Formula  Case  Method  Shortest C-Cl distance [Å]  Shortest C-H distance [Å]  C-C distance [Å]
gaseous CH2ClCH2Cl⁻  doublet, in loosely held pieces, anion of: 1,2-dichloroethane  ωB97X-D3(BJ)  1.904  1.084  1.451